First-principles data

crystal  case  method  remark  result
ZrO₂:Sr (3.12 cat%) in the monoclinic P21/c phase with compensating V_O on 1.56% of sites  stress-free, one quasi-random Zr31SrO63 cell  HSE06  not checked against measurements  mean optical permittivity 4.46
Cu (111), bare  reaction RuO4 → RuO3* + O* at a full inhibitor layer of pivalic acid (bound by tBuCOOH → C5H9O2* + ½ H2; 3.4 per nm²), 1.48 nm² cell, gas at 10 Pa  transition-state theory on r²SCAN+rVV10  not checked against measurements; from a constrained structure, not a true saddle; the inhibitors move aside, over an unknown barrier; the product can fall back, so it assumes a further step that takes 1 s; with estimated vibrations  log10 of the net rate per site in s⁻¹, ignoring competing reactions (150 °C) -5.2; log10 of the net rate per site in s⁻¹, ignoring competing reactions (250 °C) -4.1; log10 of the net rate per site in s⁻¹, ignoring competing reactions (350 °C) -3.3